Computed values

Calculations on Y5Ge6 (Cmmm) with MACE-MPA-0 (machine-learned potential) (remark: doubtful: the cell is unstable against strain in DFT) yield a Voigt–Reuss–Hill shear modulus of 23.10 GPa, an E$_{VRH}$ of 63.00 GPa and an isotropic Poisson ratio (VRH) of 0.364. Calculations on AuAgNb$_{10}$ (C2/m, #12) with PET-MAD-S 1.6 (machine-learned potential) yield a transverse elastic wave velocity in the polycrystal of 2.097 km s⁻¹ and a Debye temperature Θ$_{D}$ from the average sound velocity of 268.9 K.